Computed values

Compound & Symmetry & Theory & Mean atomic volume [Å3/atom] \\
\hline
Mg$_{3}$Au$_{2}$In & Pmc2$_{1}$, no. 26 & r²SCAN & 20 \\
Sn$_{5}$Te$_{6}$ & R$\bar{3}$m, no. 166 & vdW-DF-cx & 31 \\